DFT results

We ran PBE on Ta3NbO10 [Pm] and found that its mean electron mass is 0.66 electron masses.
We ran PBE on Na2BaMgPNO8 [P3] and found that its mean electron mass is 0.62 electron masses.
We ran PBE on Ga3AlP2As2 [R3m] and found that its mean electron mass is 0.08 electron masses.
We ran LDA on cadmoselite (CdSe) and found that its mean electron mass is 0.04 electron masses. When CdSe (P63mc) is measured, the electron mass is 0.13 m_e (at Γ).
We ran PBE on strontium hafnium titanium oxide (Sr2HfTiO6) [I4/m] (remark: doubtful) and found that its mean electron mass is 0.80 electron masses.
We ran WC on SnGeSeTe [R3m] and found that its mean electron mass is 0.29 electron masses.
When SnGeS3Se [P1] (-1.5% (001) biaxial strain) is calculated with rSCAN, the mean electron mass is 0.36 electron masses.
We ran PBE+SOC on ZrSnC2 [P-4m2] and found that its mean electron mass is 0.31 electron masses.